Simulation summary

wurtzite ZnO (P63mc), F on O's site next to a vacancy of Zn, charge 0, spin 1/2, about C1 symmetry, nucleus: Zn with 4 O at 1.93 to 2.01 Å, 2.01 Å from the atom with the most spin / PBEsol on HSE06 geometries (remark: the isotropic part lacks core polarization) / ⁶⁷Zn Fermi contact parameter a -12.7 MHz / axial hyperfine parameter b(⁶⁷Zn) (where A∥ = a + 2b) 2.46 MHz